When FeZr₂Ga₂ (P4/mbm, tetragonal) is calculated with r²SCAN, the magnetic moment is 0.33 μB/atom.
When Ag₂GeSTe₂ (Cmc2₁, orthorhombic) is calculated with PET-OMAD-S+D3(BJ) (machine-learned potential), the bulk modulus is 49 GPa.
We ran GW (G0W0 from PBEsol) on C₄HN₅ (P2₁/c, monoclinic) and found that its computed electronic band gap is 6.60 eV.
We ran GGA-PBEsol on CoFe₂Ni₅ (Cmmm, orthorhombic) and found that its N(E) within ~0.2 eV of EF is 0.864 states/eV per atom, its DOS spin polarization near EF is -60.66 %, its largest local spin magnetic moment μ_spin is 2.710 μ_B, its spin-orbit-induced magnetic anisotropy energy (positive for an easy axis) is -0.039 meV per atom, its magnetocrystalline anisotropy energy density (positive for an easy axis) is -0.597 MJ/m³ and its orbital magnetic moment of the most magnetic element is 0.055 μ_B.
When AuSbAs (P213) (at 4 GPa) is calculated with r²SCAN, the N(E) within ~0.4 eV of EF is 0.372 states/eV per atom.
When Ba2HfGeO6 (P4/mmm) (+2% uniaxial strain along [100]) is calculated with MS2, the atomic volume is 13.4 Å^3/atom.
When wolframite-type MnMoO₄ (-1.5% (001) biaxial strain) is calculated with GGA-PBEsol, the magnetic moment is 0.83 μB/atom.
We ran B3PW91 on UO₂Br (Cmcm, orthorhombic) and found that its magnetic moment is 0.25 μB/atom.
We ran PET-OMat-S (machine-learned potential) on PtPd3Ge2 (P-6m2) and found that its ΔHf is -0.41 eV/atom.
We ran r2SCAN+rVV10 on Co₄Pt₃Ni₃ (P3m1, trigonal) and found that its N(E) within ~0.2 eV of EF is 0.975 states/eV per atom, its DOS spin polarization near EF is -68.81 % and its largest local spin magnetic moment μ_spin is 2.134 μ_B.
When Na₂ThAs₂ (P3̄m1, trigonal) (lattice fixed to that of Na₂ThP₂) is calculated with HSE, the computed direct gap Eg,dir is 2.090 eV, the modulus of rigidity (Hill average) is 32.52 GPa, the Hill-averaged Young's modulus is 83.83 GPa, the C11 is 120.2 GPa, the C12 is 45.92 GPa and the C13 is 44.43 GPa.
We ran GGA-PBEsol on TiSiO4 (Pmmm) and found that its lattice parameter a is 2.797 Å, its lattice parameter b is 6.261 Å, its unit-cell edge length c is 6.289 Å, its crystallographic density Dx is 4.220 g/cm³, its mean distance to the closest neighbouring atom is 1.836 Å and its shortest Ti–neighbor distance in the first coordination shell is 1.871 Å.
When BaCo₂Ge (P6₃/mmc, hexagonal) (1.5 GPa) is calculated with SevenNet-l3i5 (machine-learned potential), the atomic volume is 20.4 Å^3/atom.
We ran r²SCAN on W₂Ag (Fmmm, orthorhombic) and found that its ΔHf is 0.47 eV/atom.
When PbHgSe₂ (I4̄2d, tetragonal) is calculated with HSE, the computed electronic band gap is 1.53 eV.
We ran HISS on KNbO3 (Pm-3m) (-0.5% uniaxial strain along [001]) and found that its computed electronic band gap is 3.54 eV.